diffusion of the pair of substitutional W and a vacancy on Ni sites along the Σ5 (310)[001] symmetric tilt grain boundary in CsCl-type NiAl by RPBE (remark: not checked against measurements) -> segregation energy from the same defect in bulk NiAl (negative if bound) -1.03 eV
diffusion of the interstitial H along the coincidence interface of NiAl(110) with Ta-terminated WC-type TaN(0001), domain-matched at 13:20 surface unit cells, 16.1° twist, TaN carrying strains of 1.5% and -0.6% by DFT-PBEsol (remark: the same calculation in r2SCAN missed its lab check; an idealized interface) -> segregation energy from the same defect in bulk NiAl (negative if bound) -0.82 eV